1. Sn3GeS4 (R3): r2SCANh volume 26.7 Å³ per atom
2. (BF3)(PF3) (P2_12_12_1), element: P: BSE on r2SCAN depth of the P K edge's first peak under the conduction band by the Bethe-Salpeter equation 7.1 eV, linear dichroism of the P K edge 0.61 Mb
3. SnPo (R3m): DFT-HSE06 (remark: without spin-orbit coupling) computed band gap 0.19 eV
4. Zn3As2 (P-1): DFT-r2SCAN density 5.65 g/cm³, energy above competing phases 21 meV/atom, cohesive energy 2.23 eV/atom [lab value: Zn3As2 (phase not stated): density = 5.528 g/cm³ (298 K)]
5. Zn2Sc3SbS8 (R-3m), start: r²SCAN, carriers: holes: G₀W₀@r2SCAN hole mass by G0W0, in the lightest direction 0.38 mₑ, hole mass by G0W0, in the heaviest direction 1.19 mₑ, assured density-of-states mass of the holes by G0W0 3.57 mₑ, complexity factor of the holes by G0W0 11.5, assured complexity factor of the holes by G0W0 11.5
6. LiAl3H (P4/nmm): DFT-r2SCAN energy of formation -0.08 eV per atom
7. Sc2HfTaOs4 (P4/mmm): DFT-r2SCAN resistivity at 300 K of a square wire 8 nm wide in r2SCAN 19.9 μΩ cm
8. double perovskite Sr2DyTaO6: DFT-r2SCAN (remark: 4f moments left out) net moment 0.00 μB per atom
9. Rb4KTlCd2Ga2Se8 (Pc): DFT-HSE06 volume 33.0 Å³ per atom
10. MgTi2Ta2N6 (C2): r2SCAN, from the optical spectrum plasma energy of the free electrons 3.86 eV
11. GaRuO4 (Cmmm): DFT-r2SCAN largest atomic moment 1.51 μB, magnetisation 0.00 T, lead of parallel spins over the best other order -31 meV per magnetic atom
12. VO (Cmcm): r2SCAN+U bulk modulus 183 GPa